DFT results

DFT (PBEsol) run on RbNaCuAs (P21/m), neutral Cu-on-As antisite, 32-atom cell, from the pure elements finished: E_form = 3.42 eV
DFT-LDA run on Ag7Al3 (No. 1), neutral vacant silver site (site 5 of 7), 30-atom cell, Al-rich growth conditions (remark: doubtful: it includes the strain energy of another functional's geometry) finished: E_form = 1.14 eV